triclinic BiO5PbV [P-1], at 10 GPa by DFT-HSE06 → computed min. direct gap 3.908 eV
monoclinic KLaO6Ti2 [C2/m], -2% uniaxial strain along [010] by DFT-r2SCAN (remark: without LO-TO splitting) → maximum zone-center phonon frequency (no LO-TO splitting) 830 cm^-1
Cu2MnZrSe4 [Fmm2] by PET-OMat-S+D3(BJ) (machine-learned potential) → volume per atom 22.9 Å^3/atom
In4GaAsSb4 [R3m], at 4.5 GPa by DFT-r2SCAN (remark: without LO-TO splitting) → maximum zone-center phonon frequency (no LO-TO splitting) 231 cm^-1
rhombohedral AgK4RbSb2 [R-3m] by SevenNet-0+D3(BJ) (machine-learned potential) → C44 5.44 GPa, ν_VRH 0.305
Ba5SSe4 [Immm] by DFT-r2SCAN → lowest optical phonon frequency at Γ (imaginary shown as negative) 51.43 cm^-1, ⟨ε∞⟩ 4.682, zero-frequency electronic refractive index (directional average) 2.164
monoclinic ordered Zn0.25Cd0.75S0.5Se0.5 [Cm] by GLLB-SC → computed band gap 1.93 eV
tetragonal GeLi2PbSe4 [I-42m] by WC → volume per atom 23.7 Å^3/atom
Cu7Ge [Fm-3m] by GFN1-xTB (tight binding) → polycrystalline shear modulus in the Voigt-Reuss-Hill approximation 14.12 GPa, modulus of elasticity (Hill average) 39.90 GPa, C11 88.90 GPa, C12 69.39 GPa, C44 18.10 GPa, ν_VRH 0.412
monoclinic GeMoPt [P21/m] by DFT-HSE06 → lowest optical phonon frequency at Γ (imaginary shown as negative) 84.83 cm^-1
trigonal Ge3S2Se4 [P-3m1] by rVV10 → volume per atom 22.7 Å^3/atom
Sc3ZnAl2 [P4/mmm] by HSEsol → lowest optical phonon frequency at Γ (imaginary shown as negative) 121.9 cm^-1
tetragonal GaSbTi [P4/nmm] by DFT (LDA) → density of electronic states g(E) within roughly 0.2 eV on either side of the Fermi level 0.831 states/eV per atom
orthorhombic ordered Mo0.5W1.5Ta [Amm2] by DFT-PBEsol → density of electronic states g(E) within roughly 0.2 eV on either side of the Fermi level 0.438 states/eV per atom, polycrystalline shear modulus in the Voigt-Reuss-Hill approximation 120.8 GPa, modulus of elasticity (Hill average) 316.7 GPa, Drude ħω_p (rms average over x, y and z) 7.297 eV, direction-averaged ρλ 8.384 10⁻¹⁶ Ω m², ν_VRH 0.311
trigonal Ag3Y2Zr [P-3m1], on the lattice of Y2ZrRh3 by DFT-r2SCAN → average nearest-neighbor distance 2.894 angstrom, mean first-shell distance at the Ag site 3.066 angstrom
rock-salt MgSe by DD-r²SCANH → computed min. direct gap 4.241 eV; vs experiment: MgSe (zinc blende, F-43m): band gap = 4.05 eV (300 K)
Zr2PdN [P63/mmc] by DFT-r2SCAN → formation energy from the elements -1.17 eV atom⁻¹
trigonal CdSnTe2 [P3m1], +3% biaxial strain in the (0001) plane by DFT (LDA) → volume per atom 34.8 Å^3/atom
orthorhombic Al6Ga3Hf2Zr [Fmmm], +1.6% biaxial strain in the (001) plane, other dimensions held by r²SCAN+SOC → density of electronic states g(E) within roughly 0.4 eV on either side of the Fermi level 0.288 states/eV per atom, total energy per atom referenced to zero strain 8.009 meV atom⁻¹, half-trace of the in-plane stress tensor (compression negative) 4.481 GPa
tetragonal Cu2S2Sr [I4/mmm] by PBEsol0 → computed min. direct gap 2.796 eV
tetragonal CuLa2LiO2Se2 [P-4m2] by DFT-r2SCAN → formation energy from the elements -2.47 eV atom⁻¹
orthorhombic RuSi2Ti [Pmn21] by r²SCAN-L (remark: doubtful: it includes the strain energy of another functional's geometry) → formation energy from the elements -0.51 eV atom⁻¹
tetragonal Au2ScSn [P4/mmm] by DFT (LDA) → density of electronic states g(E) within roughly 0.2 eV on either side of the Fermi level 0.524 states/eV per atom, average band velocity magnitude at EF 6.525 10⁵ m/s
triclinic ordered Mo0.25W0.75O3 [P1] by HISS → volume per atom 13.5 Å^3/atom
orthorhombic LaMn2Os2P4Y [C222] by MACE-MPA-0 (machine-learned potential) → volume per atom 15.9 Å^3/atom
Ag2CdGeSe2Te2 [C2] by GW (G0W0@r²SCAN) → computed band gap 0.63 eV
tetragonal AlCa4Zn [P4/mmm] by DFT-r2SCAN → ρ0λ along c 15.66 10⁻¹⁶ Ω m²
rhombohedral AsCuSSi [R3m] by HLE17 → effective mass of electrons 0.13 m_e
GaSb by DFT-r2SCAN → volume per atom 28.8 Å^3/atom
tetragonal ordered Cd0.5Zn0.5S [P-4m2], -0.8% uniaxial strain along [001] by DFT-r2SCAN → computed min. direct gap 1.942 eV
YGa4AlN6 [P3m1] by DFT-r2SCAN → lowest optical phonon frequency at Γ (imaginary shown as negative) 34.38 cm^-1, ⟨ε∞⟩ 5.681, zero-frequency electronic refractive index (directional average) 2.384, double refraction (ne − no) -0.071
W2TiC2Si [Cm] by DFT-PBEsol → D_calc 10.82 g/cc, average nearest-neighbor distance 2.183 angstrom, lattice parameter along the a axis 7.537 angstrom, lattice parameter b 2.864 angstrom, c 6.653 angstrom, conventional-cell β 90.21 degrees